First-principles data

hexagonal lanthanum sesquioxide in P-3m1, +3% [11-20] uniaxial strain, lateral dimensions fixed by r2SCAN → lowest optical phonon at the zone centre (negative if imaginary) 97.77 cm⁻¹, mean electronic relative permittivity 4.435, long-wavelength refractive index (mean over directions) 2.106; vs measured: unstrained La2O3 (P-3m1): electronic permittivity = 4 (from refractive index squared), refractive index = 2.03 (at 589 nm)
tetragonal ScGe2TaO8 in I-4 by PBEsol → lowest optical phonon at the zone centre (negative if imaginary) 136.9 cm⁻¹
tetragonal Sc3RuCu2 intermetallic in P4/mmm by PET-OMat-S (machine-learned potential) → lowest optical phonon at the zone centre (negative if imaginary) 94.62 cm⁻¹
Zn3S2Se in Cmc21 by SevenNet-l3i5 (machine-learned potential) → lowest optical phonon at the zone centre (negative if imaginary) 64.54 cm⁻¹
monoclinic Pt3Ni2 intermetallic in C2/m by r2SCAN → lowest optical phonon at the zone centre (negative if imaginary) 93.55 cm⁻¹
trigonal rubidium lithium zinc fluoride RbLiZnF6 in P312, +1.5% [0001] uniaxial strain, lateral dimensions fixed by HSE06 → lowest optical phonon at the zone centre (negative if imaginary) -439.7 cm⁻¹
AlZrSiN in P63mc by MACE-MPA-0 (machine-learned potential) (remark: doubtful: it relaxed to a cell whose proportions differ from the given one's by over 8%) → lowest optical phonon at the zone centre (negative if imaginary) -33.03 cm⁻¹
orthorhombic Pb3SiGe4 in Amm2 by PBEsol → lowest optical phonon at the zone centre (negative if imaginary) 16.04 cm⁻¹
BeZnSn2Sb3P in P1 by PET-OMat-S (machine-learned potential) → lowest optical phonon at the zone centre (negative if imaginary) 60.24 cm⁻¹
orthorhombic Na3TaS2Se2 in Fmm2 by PET-OMAD-S (machine-learned potential) → lowest optical phonon at the zone centre (negative if imaginary) 54.51 cm⁻¹
Ba3SrNb2O9 in P-3m1 by HSE06 → lowest optical phonon at the zone centre (negative if imaginary) -86.54 cm⁻¹
cubic antiperovskite Ca3GeO by SOGGA → lowest optical phonon at the zone centre (negative if imaginary) 110.9 cm⁻¹